At the LAK on r2SCAN geometries level, an In atom (bonded to 6 O; 3.85 Å from the defect) at an O vacancy with one H 4.6 Å away (charge +1; as H on metal; the missing O was bonded to 1 In and 3 Zn; the metals nearest to the vacant site are Zn at 1.9 Å, Zn at 2.3 Å, In at 2.6 Å, Zn at 2.9 Å and Ga at 3.2 Å) in a-InGaZnO4 obtained at a quenching rate of 270 K ps⁻¹ (remark: such values missed their lab check, which had only other elements; a learned potential made the glass; includes a lasting rearrangement of the glass) shows a ¹¹⁵In NMR quadrupolar coupling parameter C_Q of 249 MHz.